Simulation summary

## Ge5Si2C [P3m1], (11-20) surface, 9.4 Å film
LDA results
remark: doubtful: it includes the strain energy of another functional's geometry
surface energy: 0.63 J m⁻²

## MoNi, (001) film, about 11 Å thick ({001} on the underlying tetragonal axes), with Nb for the outermost Mo
r²SCAN results
remark: doubtful
vacuum work function: 3.97 eV